Computed values

| Crystal | Case | Functional | Remark | Bond length averaged over the stretching bonds [angstrom] |
|---|---|---|---|---|
| otherwise hydrogen-covered silicon (110) face | band of the Si-H stretch of SiH2 bonded to Ge and Si (2 modes per cell) at the reacting site after the step Si2H6(g) → Si2H5* + H* (at two bonded surface atoms (bare Ge and bare Ge)), cell area 1.3 nm² | rev-vdW-DF2 | the product may have lower forms | 1.504 |
| β-phase Si3N4 (0001) surface with areal densities of 6.0 NH2/nm² and 6.0 NH/nm² | band of the C-H stretch of CH3 bonded to N (the higher in wavenumber of 2 such; 2 modes per cell) at the reacting site after the step N-H* + SiMe3(NMe2) → N-SiMe2(NMe2)* + CH4, cell area 1.5 nm² | DFT-PBEsol | the product may have lower forms | 1.110 |
| OH-terminated α-cristobalite SiO2(101) with 4.9 single Si-OH groups per nm² | band of the O-H stretch of weakly hydrogen-bonded OH bonded to Si (2 modes per cell) at the reacting site before the step O-H* + Mo(NtBu)2(NMe2)2 → O-Mo(NtBu)2(NMe2)* + HNMe2, cell area 1.6 nm² | rev-vdW-DF2 | - | 0.981 |